compound, symmetry, theory, maximum mass loss as H2 [%]
BeH(BH4), C2221, r2SCAN meta-GGA, 20.27
LiAlH4, "Pban, orthorhombic", r2SCAN meta-GGA, 10.62